Calculated properties

* conversion of adsorbed CH3CH(CH3)OH to adsorbed CH3C(CH3)OH plus adsorbed hydrogen on Ru(0001) covered beforehand by 0.6 p-cymene per nm², 1.59 nm² cell, cymene: p-cymene: harmonic transition-state theory on r2SCAN+rVV10//rev-vdW-DF2 (remark: the same calculation in rev-vdW-DF2 missed its lab check on clean surfaces' barriers; may be too fast, as any rise to the separated fragments isn't counted) log10 of the forward rate constant in s⁻¹ at 200 °C 4.9, log10 of the forward rate constant in s⁻¹ at 300 °C 6.2, log10 of the forward rate constant in s⁻¹ at 400 °C 7.1
* dimerized Si(100) slab (2×1 reconstruction, one terminal H per dimer atom), band of the C-C stretch of CH3 bonded to C (mixed with the rock of CH3 bonded to C; the higher in wavenumber of 2 such; one mode per cell) at the reacting site after the step Si-H* + Hf(NEtMe)4 → Si-NEtMe* + HfH(NEtMe)3, slab model with a cell area of 1.2 nm²: PBEsol (remark: the product may have lower forms) harmonic normal-mode frequency 1052 1/cm
* neutral W–O bond hydrolysis in WO2(OH)–OWO2OH (WO3 cluster model) in water, hydrolysis in pure H₂O, 3 explicit waters in addition to the reactants: LC-ωPBE-D3(BJ)/SMD//B3LYP-D4 (remark: this method missed its lab check; includes the metal's uptake of water; the metal may hold too few waters; forms with a further bridge, which can be much lower, were left out) free energy of the pre-reaction complex with respect to the isolated reactants at 25 °C -48.3 kJ mol⁻¹, Gibbs free energy of activation for W–O bond cleavage at 25 °C relative to the separated reactants -11.4 kJ mol⁻¹, relative free energy of the product complex (PC) at 25 °C, with the sum of the isolated reactants set to zero -16.2 kJ mol⁻¹
* surface step CHCHC* → CHC* + CH* on Al-terminated ZrAl3(110) with the D0₂₃ structure: r2SCAN+rVV10//rev-vdW-DF2 (remark: not checked against measurements) reaction energy relative to isolated adsorbed species, without coadsorbate interactions 0.48 eV
* cubic GaP (gallium monophosphide) (space group F-43m, No. 216), recoil event initiated on the phosphorus sublattice, PKA bonded to 4 Ga, 144-atom supercell, T = 0 K, recoil about 3° off [-1-1-1] and 3° from the direction to a bonded neighbor, impact parameter 0.1 Å with the Ga atom 2.4 Å ahead: r2SCAN molecular dynamics (remark: the pseudopotentials are a few % off in the closest collision) maximum displacement of the primary knock-on atom after a recoil of 13.1 eV 1.86 Å, maximum displacement of the primary knock-on atom after a recoil of 14.3 eV 1.93 Å
* near-interface O_i at the GaN(0001)/Al2O3 interface, 2.2 Å into the GaN from interface 1, the Ga face, (0001), of GaN against Al2O3, bonded to 4 Ga at charge +2, bonded to 3 Ga at charge -2: HISS (remark: one site in one model; includes a wider rearrangement of the stack; the defect moves or rebonds away from this site; its depth differs with its charge; the same calculation in HSE06 missed its lab check) ε(+2/+1) − E_VBM, GaN 1.42 eV, ε(+1/0) − E_VBM, GaN 2.28 eV
* reaction Si2Cl6* → 2 SiCl3* on Ni-terminated δ-Ni2Si(100) (axes b < a < c) precovered with 3.8 Cl per nm², periodic surface cell of 1.05 square nanometres: harmonic transition-state theory on r2SCAN+rVV10//rev-vdW-DF2 (remark: the same calculation in rev-vdW-DF2 missed its lab check on clean surfaces' barriers; the barrier may be too high, as the path starts above the reactants' lowest state; the surface itself rearranges; the layer rearranges into a higher form than its reference, and a lower one may exist; any barrier to entering the layer is left out; only an estimate, as no saddle converged; may be too fast, as any rise to the separated fragments isn't counted) log₁₀ of the reaction probability per gas-surface collision at 300 °C, without blocking by the layer 0.0
* the aqueous equilibrium [Ce(C2O4)(H2O)7]⁺ ⇌ [Ce(C2O4)(OH)(H2O)4] + 2 H2O + H⁺, ligand, in any protonation state: oxalate: ωB97M-V/SMD//B3LYP-D4 with no outer waters and a literature proton hydration energy (remark: this method missed its lab check; the method's mean absolute error on like measurements is 4.1 log units; a structure keeps a stray imaginary mode) negative base-10 logarithm of the acid dissociation constant at 25 °C 8.5, standard reaction free energy ΔG° at 25 °C 48.6 kJ mol⁻¹
* reaction Al(acac)(CH3)* → Al(CH3)* + acac* on Al/Cu-terminated θ-CuAl2(101), acac: acetylacetonate: r2SCAN+rVV10//rev-vdW-DF2 (remark: the same calculation in rev-vdW-DF2 missed its lab check; a much lower path may exist; DFT didn't follow the whole path) reaction barrier measured from the adsorbed reactant 1.45 eV
* initially bare diamond(100), with symmetric dimers (2×1), after adsorbing 4.0 HCl per nm², in-plane supercell area: 1.01 nm2: r2SCAN+rVV10 (remark: r2SCAN+rVV10's magnetism here may be an artefact) Q_Bader (mean) of added H bound to 1 C 0.06 e, d_H-C (avg.), added H bound to 1 C 1.089 Å
* In2O3 in the amorphous phase, O atom (bonded to 4 In; 3.25 Å from the defect) at an O vacancy holding two H (charge +2; as one H on metal and a hydroxyl; the missing O was bonded to 3 In; nearest metals In at 2.2 Å, In at 2.3 Å, In at 2.4 Å, In at 3.2 Å and In at 3.2 Å): LAK on r2SCAN geometries (remark: such values missed their lab check; a learned potential made the glass) electric quadrupole coupling constant C_Q of the O-17 nucleus -2.77 MHz
* gaseous GeF2I2, name: difluorodiiodogermane: G0W0@ωB97X-D3(BJ)//ωB97X-D3(BJ) binding energy of occupied level 1 counted down from the HOMO, degenerate levels counted once 10.6 eV, binding energy of occupied level 2 counted down from the HOMO, degenerate levels counted once 11.1 eV, binding energy of occupied level 3 counted down from the HOMO, degenerate levels counted once 12.2 eV, binding energy of occupied level 4 counted down from the HOMO, degenerate levels counted once 14.1 eV, binding energy of occupied level 5 counted down from the HOMO, degenerate levels counted once 14.9 eV, binding energy of occupied level 6 counted down from the HOMO, degenerate levels counted once 15.2 eV
* bare monoclinic HfO2(-111), C atom (in C2H6N; bonded to 3 H and N; one of 4 alike) of the adsorbed product of the step Hf(NMe2)3* → Hf(NMe2)2* + NMe2* (earlier: Hf(NMe2)4 dissociates at its bond to NMe2), coverage 0.76 per nm²: HSE06 ΔSCF on r2SCAN+rVV10 geometries (remark: its lab check passed, but had no case like this; the product may have lower forms) EB(C 1s) (adsorbate-free surface E_vac = 0, calibrated to one experimental line) 290.17 eV
* a-InZnO (In:Zn = 2:1), O atom (bonded to 3 In and 1 Zn; 2.80 Å from the defect) at interstitial H (charge +1; as a hydroxyl; nearest metals Zn at 2.4 Å, Zn at 2.5 Å, Zn at 2.5 Å, In at 2.8 Å and Zn at 2.9 Å): r²SCAN (remark: not checked against measurements; a learned potential made the glass; without the cell's charged background, about 0.2 eV higher per unit of positive charge; with the core hole its sign may differ) initial-state ΔBE(O 1s) vs. the O mean in the defect-free film 0.29 eV, O 1s binding energy shift without final-state effects, relative to the same atom in the absence of the defect 0.02 eV
* unfunctionalized RuAl(110), ordered monolayer of the thiol C4H10S (R-SH → RS* + ½ H2, R = butyl), molecules packed at 5.32 per nm², 2 to a cell: BEEF-vdW on rev-vdW-DF2 geometries (remark: this kind of calculation missed its lab check; r2SCAN+rVV10's magnetism here may be an artefact; such changes were mostly too negative) work function shift relative to the uncoated surface -1.28 eV
* cubic ordered Mg0.25Zn0.75Se (space group P-43m, No. 215), Sr at the Mg position, atomically ordered alloy: r²SCAN N_unpaired (q = +1) 1, N_unpaired (q = 0) 0.0